Computed values

formula, symmetry, system, functional, result
GeZrO4, P21/m, "(010) surface, 3.7 Å film", PBE, specific surface energy 0.6 J m-2
rock-salt SrO, Fm-3m, "(001) surface, 7.8 Å film", LAK, E_vac − E_VBM 3.9 eV